Computed values

[r²SCAN] TaMoMn3Si (P63mc): bulk modulus = 214 GPa
[r²SCAN] LiMn2N3 (R-3m): bulk modulus = 116 GPa
[r²SCAN] FeSe2 (I-42d, No. 122): bulk modulus = 18 GPa; vs experimental value: FeSe2 (marcasite type (ferroselite), Pnnm): bulk modulus 121.6 GPa (single crystal, 298 K, second-order Birch-Murnaghan fit to 46 GPa, X-ray diffraction under pressure)
[r²SCAN] CuMn2Te2 (P4mm): bulk modulus = 43 GPa